Simulation summary

HgGaAlO₄ in #160 by GGA-PBEsol (remark: without LO-TO splitting) → ω_max(Γ) 670 1/cm
TaNbFe₄Al₂ in #166 by MACE-MPA-0 (machine-learned potential) (remark: without LO-TO splitting) → ω_max(Γ) 326 1/cm
GeSb2SeTe3 in R3m by LDA (remark: without LO-TO splitting) → ω_max(Γ) 189 1/cm
Ta2NbGe4Si2 in C222 by GGA-PBEsol (remark: without LO-TO splitting) → ω_max(Γ) 373 1/cm
La₄S₅O in #8 by MACE-MPA-0 (machine-learned potential) (remark: without LO-TO splitting) → ω_max(Γ) 424 1/cm
OsRuB4 in Pmm2 by PET-OMat-S (machine-learned potential) (remark: without LO-TO splitting) → ω_max(Γ) 808 1/cm
CdHgZnTe₃ in #44 by GGA-PBEsol (remark: without LO-TO splitting) → ω_max(Γ) 172 1/cm
Mg2CdZnO4 in R3m by MACE-MPA-0+D3(BJ) (machine-learned potential) (remark: without LO-TO splitting) → ω_max(Γ) 559 1/cm
Co₂ZnSn in #123 by MACE-MPA-0 (machine-learned potential) (remark: without LO-TO splitting) → ω_max(Γ) 191 1/cm
YNbO₄ in #13 by SevenNet-0 (machine-learned potential) (remark: without LO-TO splitting) → ω_max(Γ) 762 1/cm; vs observed: YNbO4 (M fergusonite (monoclinic), C2/c): highest zone-centre phonon = 832 cm⁻¹ (Raman-active modes only, Raman spectroscopy)
In₃Al₂P₂As₃ in #160 by GGA-PBEsol (remark: without LO-TO splitting) → ω_max(Γ) 434 1/cm
RuCuAl₄ in #129 by PET-OMat-S (machine-learned potential) (remark: without LO-TO splitting) → ω_max(Γ) 308 1/cm
Zn₂SeTe in #156 by Stillinger-Weber (force field) (remark: without LO-TO splitting) → ω_max(Γ) 314 1/cm
Sr₂ScVO₆ in #87 by SevenNet-l3i5 (machine-learned potential) (remark: without LO-TO splitting) → ω_max(Γ) 759 1/cm
YSc3InN5 in Imm2 by MACE-MPA-0 (machine-learned potential) (remark: without LO-TO splitting) → ω_max(Γ) 605 1/cm
Pb₃S₂Se in #139 by GGA-PBEsol (remark: without LO-TO splitting) → ω_max(Γ) 186 1/cm
Sb₂SSeTe in #160 by PET-MAD-S 1.6+D3(BJ) (machine-learned potential) (remark: without LO-TO splitting) → ω_max(Γ) 250 1/cm
HfTiSi₄ in #38 by PET-OMAD-S (machine-learned potential) (remark: without LO-TO splitting) → ω_max(Γ) 446 1/cm
VMoNi4 in C2/m by PET-OMat-S (machine-learned potential) (remark: without LO-TO splitting) → ω_max(Γ) 270 1/cm
YSc2Al2N5 in C2/m by PET-MAD-S 1.6+D3(BJ) (machine-learned potential) (remark: without LO-TO splitting) → ω_max(Γ) 697 1/cm
Pb₅S₄Se in #71 by PET-OMAD-S (machine-learned potential) (remark: without LO-TO splitting) → ω_max(Γ) 206 1/cm
Co₅Pt in #10 by PET-OMat-S (machine-learned potential) (remark: without LO-TO splitting) → ω_max(Γ) 267 1/cm
GeSb₂S₂Te₂ in #160 by optB88-vdW (remark: without LO-TO splitting) → ω_max(Γ) 227 1/cm
HfMoN₂ in #187 by PET-MAD-S 1.6 (machine-learned potential) (remark: without LO-TO splitting) → ω_max(Γ) 569 1/cm
In₃PAsSb in #44 by GGA-PBE (remark: without LO-TO splitting) → ω_max(Γ) 273 1/cm
Cd3Zn2Se4Te in Cm by PET-MAD-S 1.6 (machine-learned potential) (remark: without LO-TO splitting) → ω_max(Γ) 206 1/cm
MgZnSe₂ in #156 by GGA-PBE (remark: without LO-TO splitting) → ω_max(Γ) 281 1/cm
Ga₃PAsSb in #156 by LDA (remark: without LO-TO splitting) → ω_max(Γ) 350 1/cm
HfZr₂CN₂ in #107 by SevenNet-l3i5 (machine-learned potential) (remark: without LO-TO splitting) → ω_max(Γ) 560 1/cm
Hg₂ZnS₂Se in #156 by GGA-PBE (remark: without LO-TO splitting) → ω_max(Γ) 272 1/cm
CrTiHfN₃ in #107 by MACE-MPA-0 (machine-learned potential) (remark: without LO-TO splitting) → ω_max(Γ) 523 1/cm
PtPdSi in #119 by MACE-MPA-0 (machine-learned potential) (remark: doubtful; without LO-TO splitting) → ω_max(Γ) 296 1/cm